Computed values

[HSE06-D3(BJ)//r2SCAN+rVV10 with a ωB97M-V cluster correction] hydroxylated α-cristobalite SiO2(101) with 4.9 single silanols per nm², reaction O-VCl3* + NH3 → O-VCl2(NH2)* + HCl (co-reactant's ligand exchange; following O-H* + VCl4 → O-VCl3* + HCl; the grafted V is bonded to one O and one OH of the surface), 1.63 nm² cell (remark: not checked against measurements): E_ads before reaction (negative = bound) = -1.32 eV, E(separated products) − E(separated reactants) = 0.49 eV, reaction energy from separated reactants to adsorbed products, before desorption = 0.27 eV, energy required to desorb the gaseous product = 0.22 eV